{"formula": "BiIn₃S₆", "sg": "P2₁/m, no. 11", "xc": "r2SCAN+rVV10 shifted to the HSE06 gap", "refractive index at long wavelengths": 2.90, "electronic permittivity": 8.42, "refractive index at 589 nm": 3.25, "birefringence at long wavelengths": 0.145, "birefringence at 589 nm": 0.156, "onset of direct absorption at 1 per μm [eV]": 2.53}
{"formula": "RbNa₂Fe₃(P₂O₇)₂Cl", "sg": "C2/c, no. 15", "xc": "r2SCAN+U shifted to the HSE06 gap", "refractive index at long wavelengths": 1.67, "electronic permittivity": 2.79, "refractive index at 589 nm": 1.69, "birefringence at long wavelengths": 0.031, "birefringence at 589 nm": 0.033, "Abbe number": 55}